Calculated properties

* the reaction Ti(N(CH3)2)2(NH)Cl2* → Ti(N(CH3)2)2(NH)Cl* + Cl* on N/Ti-terminated TiN(100): r2SCAN+rVV10//rev-vdW-DF2 (remark: the same calculation in rev-vdW-DF2 missed its lab check) E$_{TS}$ − E$_{IS}$, with the adsorbed reactant as initial state 0.63 eV
* vacancy-compensated Yb-doped Pca2₁ HfO$_2$, Yb on 6.25% of cation sites and vacancies on 1.56% of O sites, stress-free, Hf$_{30}$Yb$_2$O$_{63}$ SQS supercell, one configuration: r2SCAN+rVV10 (remark: not checked against measurements) mean electronic dielectric constant 4.67
* Co adatom on a free-standing 1H-MoTe$_2$ monolayer containing a single top-layer Te vacancy: HSE06+rVV10 on r2SCAN+rVV10 geometries (remark: the same calculation in r2SCAN+rVV10 missed its lab check) maximum binding energy over all sites, relative to the free atom (positive = bound) 3.55 eV, penetration transition-state energy vs. free atom -1.47 eV, energy at the global minimum site vs. adatom on the pristine sheet -2.32 eV, energy at the top of the pass-through path measured from the adatom state on the pristine monolayer -0.24 eV
* zinc blende GaN co-doped with 4.17% Mg and 2.08% Nb on the cation sites, stress-free, Ga$_{45}$Mg$_2$NbN$_{48}$ SQS supercell, one configuration: r2SCAN+rVV10 cell volume per cation 22.87 Å3